DFT results

r2SCAN run on Al2Nb6O11 [P-3m1], temperature: 300, grain: 50 finished: max. principal κL (300 K, BTE, r2SCAN) = 29.46 W m-1 K-1, κL (avg., isotopically pure, 300 K, r2SCAN-BTE) = 25.59 W m-1 K-1, 4-phonon to total scattering rate ratio for heat-carrying modes (phonon BTE, r2SCAN, 300 K) = 1.7 %, cutoff MFP giving half of the total lattice thermal conductivity at 300 K by the BTE with the r2SCAN meta-GGA = 157.3 nm, r2SCAN-BTE κl ∥ a at 300 K = 29.46 W m-1 K-1, lattice thermal conductivity along the b axis at 300 K (BTE, r2SCAN) = 29.46 W m-1 K-1
HSEsol, of the electrons alone, at long wavelengths run on Li4MgPtS4 [C2/m] finished: birefringence Δn = 0.487, refr. index = 2.199
HSE06+D3 run on indium(II) selenide [R3m] finished: calculated smallest direct gap = 1.13 eV, calculated Eg (with SOC) = 1.10 eV, ρ = 5.72 g/cm^3, signed distance to the hull of all other phases (positive above) = 7 meV atom⁻¹; vs expt.: smallest direct gap 1.35 eV (rhombohedral), band gap 1.32 eV (rhombohedral, indirect), density 5.59 g/cm³ (rhombohedral)
HSEsol run on Nb8Mo6O7 [P4/mmm] finished: enthalpy of formation = -1.44 eV per atom
r2SCAN run on CaMnB4(010) [Cmmm] finished: vacuum work function = 3.10 eV
HSE06+D3 run on NaSnN [R3m] finished: ω_max(Γ) in HSE06 without LO-TO splitting = 520 cm⁻¹, fraction of the total IR intensity in the strongest line (HSE06) = 82 %, IR intensity of the strongest mode (HSE06) = 1814 km/mol per formula unit, volume-normalized sum of all IR mode intensities calculated with HSE06 = 44.52 km/mol per Å³, position of the strongest IR peak (HSE06) = 441 cm⁻¹
BSE on r2SCAN run on nitrosyl hexafluorophosphate [Pc] finished: oxygen K-edge XANES linear dichroic signal = 10.41 Mb, Bethe-Salpeter exciton binding energy Eb of the first O 1s absorption peak = 8.0 eV
r2SCAN+DMFT at 600 K with U = 9 eV, J = 1 eV, no U on the anions and a fixed double counting run on lithium iron arsenide [I-4m2], u: 9.0, j: 1.0, double counting: fixed, bands: r2scan, kelvin: 600, wavelength: 5000 finished: calculated paramagnetic-state gap in the dynamical mean-field theory calculation of optical properties = 0.0 eV, R(5000 nm) from DMFT = 77 %, absorption coefficient at a wavelength of 5000 nm from dynamical mean-field theory = 19.3 per μm, conductivity spectral weight from 0 to 0.5 eV in DMFT, normalised to its band-theory value = 43 %, fraction of incident solar energy absorbed by the flat metal surface in DMFT = 51 %, DMFT-calculated visible light transmission (VLT) through a 10 nm metal layer = 47 %
r2SCAN+rVV10 run on ScMgPt2 [P4/mmm] finished: V/N = 16.4 Å3/atom
r2SCAN run on K3LiGeO4 [Pbca] finished: shear modulus G = 18 GPa, tensile modulus = 47 GPa
r2SCAN run on Mg2MoO4 [Fd-3m] finished: ρ = 4.48 g/cm^3, signed distance to the hull of all other phases (positive above) = 199 meV atom⁻¹, cohesive energy per atom = 5.36 eV per atom
Boltzmann equation in PET-MAD, on a structure that the potential relaxed and DFT didn't run on In6WO12 [R-3], temperature: 300 finished: mean lattice thermal conductivity κL at 300 K (BTE, machine learning potential) = 2.99 W m-1 K-1, maximum directional lattice thermal conductivity κ_lat at T = 300 K (BTE with MLIP force constants) = 3.91 W m-1 K-1, smallest eigenvalue of κ_lat (ML potential, phonon BTE, T = 300 K) = 2.53 W m-1 K-1, highest-to-lowest directional ratio of lattice thermal conductivity κl at 300 K obtained by solving the BTE with a machine learning potential (MLP) = 1.54, average isotopically pure lattice thermal conductivity at 300 K (BTE, machine-learning potential) = 2.99 W m-1 K-1, average fractional linewidth Γ/ω at T = 300 K from the phonon BTE with an ML potential = 3.95 %